Simulation summary

With ωB97M-V//r²SCAN+rVV10, we obtain for the etch step *Y + *OH + HF(g) + HF(g) → *Y-F + HF(g) + H2O(g) (HF turning OH into H2O, with a second HF as the proton's relay) on hydroxylated bixbyite Y2O3(111), with 3.1 bridging OH per nm² (1.94 nm² surface cell) (remark: not checked against measurements; a barrierless path may exist; a higher saddle may lie on the way; the saddle covers only a later part of the step; the saddle may be that of another motion) an energy barrier from the start of the reaction path of 0.10 eV, a transition state energy with respect to the separated reactants of -2.32 eV and an overall energy barrier, desorption included (largest energy rise from any state to any later state) of 1.81 eV.
With HSE06, we obtain for an As3≡Ga• dangling bond near the HfO2/GaAs(110) interface (1.0 Å into the GaAs from interface 2, the lower (110) face of GaAs against HfO2, total charge 0, reaction: Ga• + H2O → Ga-OH + H) (remark: one path at one site in one model; the dangling bond's spin starts on another atom; the released atom ends up bonded, not free; not checked against measurements) an energy of the transition state with respect to the neutral dangling bond plus free H2O of 0.69 eV and an energy of the reaction-path end point relative to the neutral dangling bond and H2O at infinite separation of -0.23 eV.
Calculations on CH3CCH* → CH2CCH* + H* on the Al-terminated NiAl(100) surface with harmonic transition-state theory on optB88-vdW//rev-vdW-DF2 (remark: the same calculation in rev-vdW-DF2 missed its lab check on barriers) yield a log₁₀ of the forward rate constant k_f (s⁻¹) at 200 °C of 1.6, a log₁₀ of the forward rate constant k_f (s⁻¹) at 300 °C of 3.6, a log₁₀ of the forward rate constant k_f (s⁻¹) at 400 °C of 4.9, a log10 k_b (s⁻¹ per site, unit coverages) at 300 °C of 0.5 and a log10 of the probability of reaction per surface impingement from the gas at 300 °C of 0.0.
Calculations on Pd on Zr's site in Pb2ZrTiO6 (R3m) with DD-RSH-CAM (remark: this charge state isn't settled) yield a shortest Pd–O bond length, q = +5 of 1.92 angstrom, a displacement of Pd from the lattice site in charge state +5 of 0.21 angstrom, a shortest Pd–O bond length, q = 0 of 1.93 angstrom, a displacement of Pd from the lattice site in charge state 0 of 0.28 angstrom, a shortest Pd–O bond length, q = -2 of 2.17 angstrom and a displacement of Pd from the lattice site in charge state -2 of 0.10 angstrom.
With PBEsol (partly with r²SCAN force constants) + T-matrix and Boltzmann transport, we obtain for Cl_C in 4H-SiC (4H phase, 1×10²⁰ cm⁻³ defects on C h sites, charge state -1, at 300 K, within the RTA, without free-carrier scattering) (remark: the same calculation in r2SCAN missed its lab check on dopants that give free carriers; the defect's scattering is probably a little low; from a small supercell, whose images affect the defect strongly) a phonon frequency f_50 at 50% of the accumulated κ_ph of 2.6 THz and a MFP at the 50% point of the phonon thermal conductivity accumulation function of 1800 nm.
With RPBE//rev-vdW-DF2, we obtain for ScI3* on Al/Sc-terminated Al3Sc(111) precovered with 3.4 CH3CH(CH2)CH3/nm² (surface cell area 1.16 nm²) (remark: the same calculation in rev-vdW-DF2 missed its lab check on clean surfaces; the layer rearranges into a higher form than its reference, and a lower one may exist) a surface binding energy of the adsorbate, E_b (negative if bound) of 1.70 eV and a ΔΔE_ads vs. clean surface (positive = weaker binding) of 3.91 eV.
Calculations on MeOH adsorbed on bare diamond(100), with symmetric dimers (2×1) (intact molecule, surface coverage 0.99 nm^-2) with r²SCAN+rVV10 (remark: this method missed its lab check; a lower magnetic state wasn't used; at best metastable, as a reacted form is lower in r2SCAN+rVV10) yield an adsorption energy, negative when adsorption is favourable of -0.39 eV.
With B3LYP-D4/C-PCM, we obtain for the transition state in the aqueous oxidation of the Si-H bond of Si-H on the dimer of a nine-atom cage cut from Si(100) and capped with H (a cluster model of silicon) by H2O2 with HF (3 further explicit waters, etchant at 1 mol/L, its parts already together, one-step oxidation; at this point: Si-O forms, H-O forms, Si-H breaks, O-O breaks and 4 H transfers) a silicon–hydrogen separation along the bond to the leaving group of 1.544 angstrom, an abs(ν_imag) of 532 cm-1, a length of the forming Si–O bond of 1.869 angstrom and an angle between the incoming and leaving groups at the reaction center of 64 °.
With HSE06, we obtain for the (C_Ge + N_Ge) complex in alpha-Ge (at the measured lattice, charge -2, spin 1/2, about C1 symmetry, nucleus: Ge with 4 Ge at 2.45 to 2.54 Å, 5.61 Å from the atom with the most spin) (remark: probably depends on the cell's size; rough, as it's sensitive to the k-mesh; the isotropic part lacks core polarization) a ⁷³Ge Fermi contact hyperfine interaction of -26.2 MHz and a ⁷³Ge anisotropic hf coupling A_aniso (A∥ = A_iso + 2A_aniso) of -3.55 MHz.
Calculations on Cu thermal ALD process [CuCl]3/SiH4 on Cu(111) (doses: 10 Pa for 2 s then 100 Pa for 10 s, with 5 s purges) with a mean-field microkinetic model on r²SCAN+rVV10//rev-vdW-DF2 (worse than guessing on published processes) (remark: this model missed its lab check; growth may be false or begin too cold, as the functionals may put it too far downhill; some by-products' volatility is assumed; self-limited growth, with solid Cu15Si4 favoured) yield a net Cu deposition per ALD cycle at 200 °C of 0.91 atoms/nm² and a net Cu deposition per ALD cycle at 300 °C of 19 atoms/nm².
With RPBE, we obtain for Cl substituting for Mo at the coincidence interface of tetragonal MoSi2(110) with N-terminated WC-type TaN(0001) (0.71 nm² of interface per solute atom, surface cell ratio 4:9, relative rotation 0.1°, residual TaN strain 2.8% / 2.5%) (remark: the same calculation in r2SCAN missed its lab check; an idealized interface, with no sites tried inside the TaN; may depend strongly on the coverage; the fracture surfaces are metastable) a change in ideal work of separation per segregant atom, Rice-Wang thermodynamic model, segregant on the TaN fracture surface (negative if embrittling) of -5.83 eV.
With HSE06, we obtain for interstitial H in rhombohedral LaAlO3 (R-3c) (net spin 1 μB at charge 0 and 0 μB at charge -1) (remark: one charge is never the lowest (negative U)) a (0/1-) level relative to the valence band maximum of 3.24 eV and a (0/1-) level's depth below the conduction band minimum of 2.23 eV.